Calculated properties

antipolar orthorhombic (Pbca) Hf0.25Zr0.75O2 with Ca on 6.25% of the cation sites and compensating vacancies on 3.12% of the O sites, stress-free, one quasi-random Zr23Hf7Ca2O62 cell / r2SCAN meta-GGA (remark: not checked against measurements) / relative energy (polar Pca2_1 phase = 0) -13.3 meV per formula unit
P21/c Hf0.25Zr0.75O2 with 3.12% of the cations replaced by Sr, charge-balanced by O vacancies at 1.56% site concentration, fully relaxed, single Zr24Hf7SrO63 SQS / r2SCAN meta-GGA (remark: not checked against measurements) / relative energy (polar Pca2_1 phase = 0) -39.7 meV per formula unit